Simulation summary

otherwise adsorbate-free Si(001) 2×1 surface with one Ge atom in the subsurface directly under the adsorption site, reaction GeH3* → GeH2* + H* (decomposition of an adsorbed fragment; the group's H moves to a surface Si atom that is two bonds from its site, and its Ge atom bonds to a surface Si atom that is three or more bonds from its site) at the two atoms of one dimer (Si-GeH3 and Si-H), 2.36 nm² cell / rev-vdW-DF2//r²SCAN+rVV10 (remark: r2SCAN+rVV10 missed its lab check on barriers; a lower path may exist; other bonds change too; the saddle covers only part of the step; the saddle may be that of another motion) / ΔE‡: 1.02 eV
(101) surface of α-cristobalite SiO2 with a single-silanol density of 4.9 nm⁻², etch step (*O)3SiH + HF(g) + H2O(g) → (*O)3SiF + H2(g) + H2O(g) (HF replacing H, with H2O as the proton's relay), 1.63 nm² cell / HSE06-D3(BJ)//r²SCAN+rVV10 with a CCSD(T) cluster correction (remark: r2SCAN+rVV10 missed its lab check on barriers) / E_act (adsorbed reactants → TS): 1.57 eV / saddle-point energy relative to the separated-reactant asymptote: 0.37 eV / backward activation energy E_a,b (adsorbed products as reference): 2.52 eV
Si(100)-(2×1):H with one H per dimer atom, reaction Si-H* + Ru(dmbd)(CO)3 → Si-Ru(CO)3(dmbd·H)* (Ru(dmbd)(CO)3 = tricarbonyl(2,3-dimethylbutadiene)ruthenium), 1.18 nm² cell / ωB97M-V//r²SCAN+rVV10 (remark: r2SCAN+rVV10 missed its lab check on barriers; the saddle may be that of another motion) / surface reaction barrier starting from the adsorbed state: 1.59 eV / ΔE‡ relative to the separated reactants: 0.91 eV
a-HfO2 (6.7 OH/nm²), reaction triazole → C2H2N3* + H* (by N-H scission; triazole = 1,2,4-triazole), 1.19 nm² cell / rev-vdW-DF2//r²SCAN+rVV10 (remark: r2SCAN+rVV10 missed its lab check on barriers; one patch of a glass that a learned potential made) / surface reaction barrier starting from the adsorbed state: 0.40 eV / ΔE‡ relative to the separated reactants: -0.90 eV
a-Al2O3 (7.2 OH/nm²), reaction Hthd → thd* + H* (by O-H scission; Hthd = 2,2,6,6-tetramethyl-3,5-heptanedione (enol)), 2.22 nm² cell / r²SCAN+rVV10 (remark: this method missed its lab check on barriers; one patch of a glass that a learned potential made; the slab has a lower form) / surface reaction barrier starting from the adsorbed state: 0.83 eV / ΔE‡ relative to the separated reactants: -0.65 eV
(0001)-oriented 4H-SiC whose topmost Si atoms each carry one chemisorbed H, reaction Si-H* + MoO2Cl2 → Si-MoO2Cl* + HCl, 0.98 nm² cell / HSE06-D3(BJ)//r²SCAN+rVV10 (remark: r2SCAN+rVV10 missed its lab check on barriers; a lower path may exist; on the hexagonally stacked one of this polytype's two terraces) / surface reaction barrier starting from the adsorbed state: 2.52 eV / ΔE‡ relative to the separated reactants: 2.02 eV
hydroxylated m-ZrO2(-111) with 4.5 bridging OH/nm², reaction O-H* + HfCpCl3 → O-HfCl3* + CpH (HfCpCl3 = trichloro(cyclopentadienyl)hafnium), 1.33 nm² cell / ωB97M-V//r²SCAN+rVV10 (remark: r2SCAN+rVV10 missed its lab check on barriers; a higher saddle may lie on the way; includes a rearrangement of the surface) / surface reaction barrier starting from the adsorbed state: 1.39 eV
β-Si3N4(0001) with 6.0 NH2 and 6.0 NH per nm², etch step (*N)2(*NH)GeF + H2O(g) → (*N)2GeF(OH)···*NH2 (H2O adding across the Ge-N back bond (to *NH); Ge in place of the reacting Si atom), 1.50 nm² cell / HSE06-D3(BJ)//r²SCAN+rVV10 with a CCSD(T) cluster correction (remark: r2SCAN+rVV10 missed its lab check on barriers) / E_act (adsorbed reactants → TS): 1.63 eV / saddle-point energy relative to the separated-reactant asymptote: 1.19 eV / E_a (reverse): 0.81 eV
clean C54-TiSi2(001), reaction BuPO3H2 → C4H10O3P* + H* (by C-H scission; BuPO3H2 = butylphosphonic acid), 1.57 nm² cell / optB88-vdW//r²SCAN+rVV10 (remark: r2SCAN+rVV10 missed its lab check on barriers; other bonds change too; the slab has a lower form) / surface reaction barrier starting from the adsorbed state: 1.41 eV / ΔE‡ relative to the separated reactants: -1.01 eV
a-WO3 with 4.1 OH/nm² (W native oxide model), reaction OH* + Hacac → acac* + H2O (Hacac = acetylacetone (enol)), 1.46 nm² cell / ωB97M-V//r²SCAN+rVV10 (remark: r2SCAN+rVV10 missed its lab check on barriers; one patch of a glass that a learned potential made) / surface reaction barrier starting from the adsorbed state: 1.44 eV / ΔE‡ relative to the separated reactants: 0.34 eV
Ir(111) clean surface, reaction NMe2* → MeN=CH2* + H* (ligand's decomposition on a metal; following HNMe2 → NMe2* + H), 1.02 nm² cell / r²SCAN+rVV10 / ΔE‡: 0.38 eV / energy barrier of the reverse step: 0.74 eV
a-Ta2O5 with 4.7 OH/nm², reaction O-H* + AlEt3 → O-AlEt2* + C2H6 (first ligand exchange), 1.27 nm² cell / ωB97M-V//r²SCAN+rVV10 (remark: r2SCAN+rVV10 missed its lab check on barriers; one patch of a glass that a learned potential made) / barrier height referenced to the adsorbed state: 0.48 eV / ΔE_TS with reactants at infinite separation as reference: -1.56 eV / energy barrier of the reverse surface reaction, from adsorbed products: 1.19 eV
clean Mo(110) surface, reaction C6H6N* + H2O → aniline + OH* at a full inhibitor layer of aniline (bound by aniline → C6H6N* + ½ H2; 2.6 per nm²), 1.54 nm² cell / optB88-vdW//r²SCAN+rVV10 (remark: r2SCAN+rVV10 missed its lab check on layers' densities and losses) / surface reaction barrier starting from the adsorbed state: 1.35 eV / ΔE‡ relative to the separated reactants: 1.07 eV / reaction energy before product desorption, relative to the separated reactants: 0.59 eV / ΔE_rxn (separated reactants → separated products): 1.59 eV / energy of the separated products relative to the separated reactants, with surface annealing: 1.01 eV / by-product desorption energy: 1.01 eV